Task: estimate the rigid-ion Morse (force field) result for SnSi2O6 in C2, monoclinic (remark: doubtful: it relaxed to a cell whose proportions differ from the given one's by over 8%).
Answer: average volume per atom 14.8 Å^3/atom